Simulation summary

Task: estimate the HSE06+D3(BJ)//r²SCAN+rVV10 result for the Re adatom on single-layer 1T-PtSe2 (adsorption only, no surface reaction) (remark: the same calculation in r2SCAN+rVV10 missed its lab check; rests on an intact structure that is metastable against reacting with the surface).
Answer: binding energy against the free atom (positive if bound) 1.80 eV

Q: What does r²SCAN+rVV10 give for a Bi monomer on Ag(111) (adsorption only, no surface reaction) (remark: this method missed its lab check)?
A: The binding energy against the free atom (positive if bound) is 2.43 eV.

Task: estimate the r²SCAN+rVV10 result for a single Co adatom on bare CoSi2(111), ending in a Si-Co-Si trilayer (adsorption only, no surface reaction) (remark: this method missed its lab check).
Answer: binding energy against the free atom (positive if bound) 5.52 eV

Q: What does HSE06+D3(BJ)//r²SCAN+rVV10 give for a single Bi adatom on Si(111), with one CH3 on each top Si atom (unreacted with the surface) (remark: the same calculation in r2SCAN+rVV10 missed its lab check)?
A: The binding energy against the free atom (positive if bound) is 0.24 eV.

Task: estimate the rev-vdW-DF2 result for W/m-WO3(001) (single adatom, clean surface) (adsorption only, no surface reaction) (remark: the same calculation in r2SCAN+rVV10 missed its lab check; may include a change of the surface itself; an atom lies within the surface; rests on an intact structure that is metastable against reacting with the surface).
Answer: binding energy against the free atom (positive if bound) 6.86 eV

Q: What does PBEsol give for a single Ni adatom on bare Ge(100), with buckled dimers (p(2×2)) (including any reaction with the surface) (remark: the same calculation in r2SCAN+rVV10 missed its lab check; an atom lies within the surface; it reacts with the surface, and a lower structure may well be missing)?
A: The binding energy against the free atom (positive if bound) is 5.63 eV.

Q: What does r²SCAN+rVV10 give for the Sb adatom on single-layer 1T-SnS2 (adsorption only, no surface reaction) (remark: this method missed its lab check)?
A: The binding energy against the free atom (positive if bound) is 0.80 eV.

Task: estimate the PBEsol result for single Re adatom, α-cristobalite SiO2(101), 4.9 F/nm² (adsorption only, no surface reaction) (remark: the same calculation in r2SCAN+rVV10 missed its lab check; rests on an intact structure that is metastable against reacting with the surface).
Answer: binding energy against the free atom (positive if bound) 0.06 eV

Q: What does PBEsol give for a single Mn adatom on Ir(111) (unreacted with the surface) (remark: the same calculation in r2SCAN+rVV10 missed its lab check)?
A: The binding energy against the free atom (positive if bound) is 4.20 eV.

Task: estimate the rev-vdW-DF2 result for a single Nb adatom on monolayer 1T-HfS2 (unreacted with the surface) (remark: the same calculation in r2SCAN+rVV10 missed its lab check; the program warned about an electronic state).
Answer: binding energy against the free atom (positive if bound) 5.22 eV

Q: What does HSE06+D3(BJ)//r²SCAN+rVV10 give for an isolated Re atom on a single MoTe2 layer (adsorption only, no surface reaction) (remark: the same calculation in r2SCAN+rVV10 missed its lab check; an atom lies within the surface)?
A: The binding energy against the free atom (positive if bound) is 4.98 eV.

Q: What does r²SCAN+rVV10 give for a single Mn adatom on bare TiC(100) (unreacted with the surface) (remark: this method missed its lab check)?
A: The binding energy against the free atom (positive if bound) is 1.98 eV.